Computed values

ZnTlAsO4 [P21, No. 4]
functional: DFT (r2SCAN)
As 4s electron count per atom (filled states): 0.5
As 4s-band center vs. VBM (occupied states): -8.75 eV
As 4p electron count per atom (filled states): 1.2
As 4p-band center vs. VBM (occupied states): -4.95 eV
O 2p electron count per atom (filled states): 5.1
O 2p-band center vs. VBM (occupied states): -2.72 eV

Pt2RhNi [I4/mmm, No. 139]
functional: DFT (r2SCAN)
Ni 3d electron count per atom (filled states): 8.7
occupied Ni 3d band center relative to the Fermi level: -1.99 eV
Rh 4d electron count per atom (filled states): 8.2
occupied Rh 4d band center relative to the Fermi level: -2.82 eV
Pt 5d electron count per atom (filled states): 8.9
occupied Pt 5d band center relative to the Fermi level: -3.74 eV